According to MACE-MPA-0 (machine-learned potential), orthorhombic CoPW (Pnma) has an average volume per atom of 12.0 A^3/atom.
According to r²SCAN+rVV10, Sn_{Pt} in trigonal PtSSe (P3m1) (1-in-9 replacement) has a density of electronic states g(E) within roughly 0.4 eV on either side of the Fermi level of 0.098 states/eV per atom.
According to rVV10, a sheet of WTe2 (R3m) (1 layer) has a mean NN distance of 2.766 Å, a thickness between the outermost atoms of 3.663 Å and a cell length a of 3.592 Å.
According to GGA-PBE, orthorhombic Au3Na2 (Immm) has an average volume per atom of 23.2 A^3/atom.
At the GGA-PBE level, trigonal As2In3Sb(11-20) (P3m1) (4.4 Å slab) shows an ionisation energy of 4.84 eV.
At the GGA-PBE level, Fe_{Ga} in trigonal gallium arsenide (P3m1) (1-in-18 replacement) (remark: doubtful: the moment doesn't fit the electron count, so bands are partly filled on this k-mesh) shows a M_tot per cell of 4.257 Bohr magnetons and a max. atomic spin moment ms of 3.084 Bohr magnetons.
According to r²SCAN, a sheet of HfSn2S6 (C2/m) (2 layers) has an average electron effective mass of 0.62 m_0.
According to rev-vdW-DF2, a sheet of 2H-molybdenum ditelluride (P6_3/mmc) (1L) has a hole effective mass mh* harmonically averaged over directions of 0.701 m_0.
At the r²SCAN+D3(BJ)-ATM level, a neutral Li interstitial in ThO2 (Pnma) (24-atom cell) shows a calculated largest gap near EF of 3.773 eV and a calculated energy separation between the highest filled and lowest empty states of 0.000 eV. When undoped ThO2 (Fm-3m) is measured, the band gap is 5.75 eV.
According to GGA-PBEsol, a neutral H interstitial in HCrO2 (Pm) (32-atom cell, from the pure elements) has a formation energy of 1.91 eV.
At the r²SCAN level, the (110) surface of W6C5 (C2/m) (8.7 Å film) (remark: doubtful: it includes the strain energy of another functional's geometry) shows a surface energy γ of 2.23 J m-2.
According to r²SCAN+D3(BJ), Bi2Sb6SeSTe10 (Pm) (remark: doubtful: it includes the strain energy of another functional's geometry) has a formation energy from the elements of -0.19 eV per atom.
At the rev-vdW-DF2 level, a sheet of monoclinic antimony oxysulfide (C2/m) (2-layer stack) shows an EA of 3.95 eV.
According to RPBE, hexagonal B4Ir6LuY (P6/mmm) has a formation energy from the elements of -0.68 eV per atom.
At the r²SCAN+rVV10 level, Fe2Si (I4/mmm) shows a density of electronic states g(E) within roughly 0.4 eV on either side of the Fermi level of 0.690 states/eV per atom, a spin polarization near the Fermi level of -24.64 % and a max. atomic spin moment ms of 1.784 Bohr magnetons.
At the optB88-vdW level, S_{N} (site 2 of 2) in tetragonal CN3Ti4 (P4/mmm) (1-in-12 replacement) shows a density of electronic states g(E) within roughly 0.4 eV on either side of the Fermi level of 0.373 states/eV per atom.